DFT results

compound; symmetry; system; theory; remark; result; measured
VHfS2Se2; -; sheet; GGA-PBE; -; "electronic density of states near the Fermi level (within about 0.2 eV) 0.478 states/eV per atom; DOS spin polarization near EF 84.08 %; largest atomic spin magnetic moment 1.135 μ_B"; -
tantalum diselenide; -; atomically thin sheet, uniaxial strain εyy = -1%, y in-plane and ⊥ shortest lattice vector; GGA-PBEsol; -; calculated energy gap 0.00 eV; -
Be2LaN2Cl; P-6m2, no. 187; -; PET-MAD-S 1.6+D3(BJ) (machine-learned potential); -; formation energy per atom -1.00 eV atom⁻¹; -
GeHg2SnO5; P3m1, no. 156; pressure: 4.5 GPa; WC; -; electronic density of states near the Fermi level (within about 0.2 eV) 0.156 states/eV per atom; -
LiAg3Cl4; C2/m; on the lattice of LiAg3Br4; GFN1-xTB (tight binding); -; calculated minimum vertical band gap 2.360 eV; -
ordered In0.5Ga0.25Al0.25N; Cm, no. 8; +0.75% axial strain in the [100] direction; GGA-PBEsol; -; volume per atom 13.2 Å³ per atom; -
ordered Mg0.5Hg0.5S0.25Se0.25Te0.5; P4mm, no. 99; -; MACE-MPA-0 (machine-learned potential); doubtful: it includes the strain energy of another functional's geometry; formation energy per atom -0.48 eV atom⁻¹; -
SnSSe; Cm, no. 8; Cm site ordering, fraction of unlike pairs = 42%; SevenNet-l3i5+D3(BJ) (machine-learned potential); -; total energy with respect to the Cm configuration with 50% unlike-atom pairs -0.083 meV atom⁻¹; -
LaCrTeO6; P-31c, no. 163; -; GGA-PBEsol; doubtful: two programs disagree under PBEsol; calculated energy gap 1.03 eV; -
FeWN2; P-6m2; +1.5% shear strain between [11-20] and [0001]; GGA-PBEsol; -; "average nearest-neighbor distance 2.096 Å; shortest N–neighbor distance in the first coordination shell 2.093 Å; longest center-to-vertex distance in the N coordination polyhedron 2.143 Å"; -
rutile hafnia; P42/mnm, no. 136; -; GGA-PBE; -; formation energy per atom -3.60 eV atom⁻¹; HfO2 (phase not stated): formation enthalpy = -1094 kJ/mol, or -3.78 eV/atom
rock-salt LiCl; Fm-3m; +1.6% biaxial strain in the (110) plane; GGA-PBE; -; calculated minimum vertical band gap 6.058 eV; unstrained LiCl (Fm-3m): band gap = 9.33 eV
ordered KTa0.5Nb0.5Se3; P4/mmm, no. 123; -; GGA-PBE; -; electronic density of states near the Fermi level (within about 0.2 eV) 0.420 states/eV per atom; -
LiSbS2; R3m, no. 160; -; PET-MAD-S 1.6 (machine-learned potential); without LO-TO splitting; highest-frequency Γ mode without LO–TO splitting 356 cm^-1; -
SiC; P63/mmc; -; GFN1-xTB (tight binding); -; energy relative to the Imm2 phase 392.6 meV atom⁻¹; -
Ta2SiC; P4/mmm, no. 123; -; DFT-LDA; -; "electronic density of states near the Fermi level (within about 0.2 eV) 0.472 states/eV per atom; Fermi-surface average of vF 6.595 10⁵ m/s"; -